Formula & Space group & Case & expt. & Method & Remark & Result \\
\hline
ZrIrGe & Pnma & interstitial O & - & r2SCAN meta-GGA & - & interstitial oxygen binding energy 1.72 eV; excess volume of the cell with one added O atom over the pristine cell 7.1 Å3; M$_{tot}$(host cell + one O atom) − M$_{tot}$(host cell) 0.00 Bohr magnetons \\
tetragonal Rb$_6$Ba$_3$P$_4$S$_{16}$ & I$\bar{4}$c2, tetragonal & - & - & r2SCAN+rVV10 & - & theoretical density 3.14 g cm⁻³; energy relative to competing phases 54 meV atom⁻¹; E$_{coh}$ 3.90 eV atom⁻¹ \\
double perovskite Nd$_2$MgTiO$_6$ & - & (112) slab & - & r2SCAN meta-GGA & 4f levels left out & ionisation energy 6.35 eV \\
B1 RbCl & - & - & formation enthalpy = -435.4 kJ/mol (B1, 298.15 K) & r2SCAN+rVV10 & - & enthalpy of formation -2.28 eV atom⁻¹ \\